{"formula": "HfZr3Sb2P2", "sg": "P3m1", "case": "(10-10) in-plane biaxial strain of -0.5%", "xc": "PBEsol", "near-Fermi-level density of states (DOS, window half-width ≈ 0.2 eV) [states/eV per atom]": 0.232, "energy relative to the unstrained structure [meV atom⁻¹]": 0.642, "average in-plane stress (tensile positive) [GPa]": -1.064}
{"formula": "RuNi3Si2", "sg": "P-6m2", "xc": "r2SCAN", "near-Fermi-level density of states (DOS, window half-width ≈ 0.2 eV) [states/eV per atom]": 0.573}
{"formula": "V3PtB4", "sg": "Pmmm", "xc": "PBEsol", "near-Fermi-level density of states (DOS, window half-width ≈ 0.2 eV) [states/eV per atom]": 0.801}
{"formula": "SnMoTe4", "case": "isolated sheet", "xc": "optB88-vdW", "near-Fermi-level density of states (DOS, window half-width ≈ 0.2 eV) [states/eV per atom]": 0.758}
{"formula": "Mg4RhNi2Ag", "sg": "R-3m", "xc": "HSE06", "near-Fermi-level density of states (DOS, window half-width ≈ 0.2 eV) [states/eV per atom]": 0.409}
{"formula": "Rh4InAl3", "sg": "P4/mmm", "case": "(001) plane strained biaxially by -3%, remaining dimensions unchanged", "xc": "LDA", "near-Fermi-level density of states (DOS, window half-width ≈ 0.2 eV) [states/eV per atom]": 0.294}
{"formula": "Ca2CdH6", "sg": "I4/mmm", "xc": "WC", "near-Fermi-level density of states (DOS, window half-width ≈ 0.2 eV) [states/eV per atom]": 0.022}
{"formula": "1T-VS2", "sg": "P-3m1", "xc": "r2SCAN+D3(BJ)", "near-Fermi-level density of states (DOS, window half-width ≈ 0.2 eV) [states/eV per atom]": 0.729, "avg. Fermi velocity v_F [10⁵ m/s]": 3.105}
{"formula": "Zr2AgNi3In2", "sg": "P-4m2", "case": "+3% [001] uniaxial strain", "xc": "SOGGA11", "near-Fermi-level density of states (DOS, window half-width ≈ 0.2 eV) [states/eV per atom]": 0.738, "energy relative to the unstrained structure [meV atom⁻¹]": 2.005, "uniaxial tensile stress (negative in compression) [GPa]": 1.581}
{"formula": "LiAg3", "sg": "Pm-3m", "xc": "PBEsol", "remark": "doubtful", "near-Fermi-level density of states (DOS, window half-width ≈ 0.2 eV) [states/eV per atom]": 0.273}
{"formula": "NbPt", "sg": "Pm-3m", "xc": "HSE06", "near-Fermi-level density of states (DOS, window half-width ≈ 0.2 eV) [states/eV per atom]": 1.035, "avg. Fermi velocity v_F [10⁵ m/s]": 5.670}
{"formula": "AuCd2", "sg": "Immm", "xc": "HSE06", "near-Fermi-level density of states (DOS, window half-width ≈ 0.2 eV) [states/eV per atom]": 0.245, "avg. Fermi velocity v_F [10⁵ m/s]": 14.80}
{"formula": "CaPtPd2", "sg": "P4/mmm", "xc": "PBEsol", "near-Fermi-level density of states (DOS, window half-width ≈ 0.2 eV) [states/eV per atom]": 0.922, "avg. Fermi velocity v_F [10⁵ m/s]": 3.372, "G_VRH [GPa]": 51.16, "modulus of elasticity (Hill average) [GPa]": 136.3, "second-order elastic constant C11 [GPa]": 180.5, "second-order elastic constant C12 [GPa]": 106.9}
{"formula": "LaNi2AsN", "sg": "Cmcm", "case": "[001], [010] shear strain component = +4.5%", "xc": "r2SCAN", "near-Fermi-level density of states (DOS, window half-width ≈ 0.2 eV) [states/eV per atom]": 0.666, "energy relative to the unstrained structure [meV atom⁻¹]": 6.823, "τ_shear [GPa]": 3.303}
{"formula": "Y3PSb2", "sg": "P-3m1", "case": "(0001) in-plane biaxial strain of +0.75%", "xc": "rev-vdW-DF2", "near-Fermi-level density of states (DOS, window half-width ≈ 0.2 eV) [states/eV per atom]": 0.164}
{"formula": "purple plague (AuAl2)", "sg": "Fm-3m", "xc": "HSEsol", "near-Fermi-level density of states (DOS, window half-width ≈ 0.2 eV) [states/eV per atom]": 0.260, "avg. Fermi velocity v_F [10⁵ m/s]": 12.79}